First-principles data

r²SCAN gives Y24Al7RhO48 [#1] a B0 of 149 GPa.

r2SCAN+rVV10 gives the (1 0 0) face of InAsSe [#11] an E_surf of 0.21 J m⁻².

r²SCAN predicts that ordered Ga0.2Al0.8Sb [#44] has a ρ of 4.45 g/cm³, a formation energy with respect to competing phases of 2 meV per atom and a cohesion energy of 3.25 eV/atom.

the study of adsorption in HSE06 (starting from r2SCAN+rVV10's structures) predicts that the (103) surface of AgZn2BO4 [I-42m] has an energy of adsorption of CO from the Heyd–Scuseria–Ernzerhof (HSE06) functional of -1.24 eV.